{"compound": "bare molybdenum(110)", "system": "butyl(dimethylamino)dimethylsilane adsorbed, 1.12 nm² surface unit cell", "method": "rev-vdW-DF2//r²SCAN+rVV10", "remark": "this method missed its lab check on desorption; crowded by its periodic images", "molecular adsorption energy, E(surface + molecule) − E(surface) − E(molecule) [eV]": -1.40}
{"compound": "bare W(110)", "system": "Mo(CO)6 adsorbed on a full inhibitor layer of butylamine (bound by BuNH2 → C4H10N* + ½ H2; 6.1 per nm²), less one molecule per cell,, 1.48 nm² cell", "method": "optB88-vdW//r²SCAN+rVV10", "remark": "not checked against measurements; it binds more strongly between the inhibitors", "molecular adsorption energy, E(surface + molecule) − E(surface) − E(molecule) [eV]": -0.59}
{"compound": "a-MoO3 with 4.1 OH/nm² (Mo native oxide model)", "system": "tricarbonyl(trimethylenemethane)ruthenium adsorbed on a full inhibitor layer of acetic acid (bound by AcOH + OH* → C2H3O2* + H2O; 4.1 per nm²), 1.46 nm² surface unit cell", "method": "rev-vdW-DF2//r²SCAN+rVV10", "remark": "not checked against measurements; a structure isn't fully relaxed; one patch of a glass that a learned potential made; the reference layer relaxed to a lower form", "molecular adsorption energy, E(surface + molecule) − E(surface) − E(molecule) [eV]": -0.46}
{"compound": "amorphous SiO2 with 4.1 OH per nm²", "system": "MoCl5 adsorbed on a full inhibitor layer of bis(dimethylamino)dimethylsilane (bound by SiMe2(NMe2)2 + H* → SiC4H12N* + C2H7N; 2.1 per nm²), less one molecule per cell,, 1.45 nm² cell", "method": "r²SCAN+rVV10", "remark": "not checked against measurements; a better pose may have been missed; one patch of a glass that a learned potential made; the reference layer relaxed to a lower form; the slab has a lower form", "molecular adsorption energy, E(surface + molecule) − E(surface) − E(molecule) [eV]": -0.81}
{"compound": "TiN (100), bare", "system": "WCl5 adsorbed on a full inhibitor layer of butanethiol (bound by BuSH → C4H9S* + ½ H2; 5.6 per nm²), 1.78 nm² surface unit cell", "method": "rev-vdW-DF2//r²SCAN+rVV10", "remark": "not checked against measurements; the reference layer relaxed to a lower form", "molecular adsorption energy, E(surface + molecule) − E(surface) − E(molecule) [eV]": -0.56}
{"compound": "hydroxylated (-111) surface of monoclinic ZrO2, with 4.5 bridging OH groups per nm²", "system": "bis(cyclopentadienyl)dihydridomolybdenum adsorbed, 1.33 nm² surface unit cell", "method": "ωB97M-V//r²SCAN+rVV10", "remark": "not checked against measurements; includes a rearrangement of the surface", "molecular adsorption energy, E(surface + molecule) − E(surface) − E(molecule) [eV]": -1.12}
{"compound": "amorphous HfO2 with 6.7 OH per nm²", "system": "bis(ethylcyclopentadienyl)ruthenium adsorbed on a full inhibitor layer of (dimethylamino)trimethylsilane (bound by SiMe3(NMe2) + H* → SiC3H9* + C2H7N; 2.5 per nm²), 1.19 nm² cell", "method": "HSE06-D3(BJ)//r²SCAN+rVV10", "remark": "not checked against measurements; one patch of a glass that a learned potential made", "molecular adsorption energy, E(surface + molecule) − E(surface) − E(molecule) [eV]": -1.01}
{"compound": "bare ruthenium(0001)", "system": "tricarbonyl(1,3-cyclohexadiene)ruthenium adsorbed on a full inhibitor layer of bis(dimethylamino)dimethylsilane (bound by SiMe2(NMe2)2 → SiC6H17N2* + ½ H2; 1.9 per nm²), less one molecule per cell,, 1.57 nm² surface unit cell", "method": "optB88-vdW//r²SCAN+rVV10", "remark": "not checked against measurements", "molecular adsorption energy, E(surface + molecule) − E(surface) − E(molecule) [eV]": -3.03}
{"compound": "amorphous Si3N4 with 4.3 NH2 and 4.3 NH per nm²", "system": "(cyclopentadienyl)tris(dimethylamido)hafnium adsorbed on a full inhibitor layer of methanesulfonic acid (bound by MeSO3H + NH2* → CH3SO3* + NH3; 3.4 per nm²), less one molecule per cell,, 1.16 nm² cell", "method": "optB88-vdW//r²SCAN+rVV10", "remark": "not checked against measurements; one patch of a glass that a learned potential made; the slab has a lower form", "molecular adsorption energy, E(surface + molecule) − E(surface) − E(molecule) [eV]": -1.24}
{"compound": "bare copper(111)", "system": "TaCl5 adsorbed on a full inhibitor layer of aniline (bound by aniline → C6H6N* + ½ H2; 5.4 per nm²), less one molecule per cell,, 1.48 nm² surface unit cell", "method": "r²SCAN+rVV10", "remark": "not checked against measurements", "molecular adsorption energy, E(surface + molecule) − E(surface) − E(molecule) [eV]": -0.46}
{"compound": "non-crystalline Al2O3 with 7.2 surface OH groups per square nanometer", "system": "trimethylaluminium adsorbed on a full inhibitor layer of acetic acid (bound by AcOH + OH* → C2H3O2* + H2O; 5.4 per nm²), 1.11 nm² surface unit cell", "method": "rev-vdW-DF2//r²SCAN+rVV10", "remark": "not checked against measurements; one patch of a glass that a learned potential made; the reference layer relaxed to a lower form; the slab has a lower form", "molecular adsorption energy, E(surface + molecule) − E(surface) − E(molecule) [eV]": -1.13}
{"compound": "bare cobalt(0001)", "system": "tricarbonyl(trimethylenemethane)ruthenium adsorbed on a full inhibitor layer of (dimethylamino)trimethylsilane (bound by SiMe3(NMe2) → SiC5H14N* + ½ H2; 2.0 per nm²), 1.47 nm² surface unit cell", "method": "r²SCAN+rVV10", "remark": "not checked against measurements; it binds more strongly between the inhibitors", "molecular adsorption energy, E(surface + molecule) − E(surface) − E(molecule) [eV]": -0.69}
{"compound": "OH-covered Cu2O(100) (5.6 bridging OH per nm²), a model for native Cu oxide", "system": "MoO2Br2 adsorbed, 1.43 nm² surface unit cell", "method": "r²SCAN+rVV10", "remark": "not checked against measurements; an electron probably moves on adsorption", "molecular adsorption energy, E(surface + molecule) − E(surface) − E(molecule) [eV]": -1.49}
{"compound": "bare platinum(111)", "system": "bis(dimethylamino)dimethylsilane adsorbed, 1.07 nm² surface unit cell", "method": "r²SCAN+rVV10", "remark": "its electronic state is in doubt", "molecular adsorption energy, E(surface + molecule) − E(surface) − E(molecule) [eV]": -2.08}
{"compound": "silicon (100) surface, 2×1 dimer reconstruction, with one hydrogen atom on each dimer atom", "system": "H2 adsorbed, 1.18 nm² surface unit cell", "method": "rev-vdW-DF2//r²SCAN+rVV10", "remark": "not checked against measurements", "molecular adsorption energy, E(surface + molecule) − E(surface) − E(molecule) [eV]": -0.05}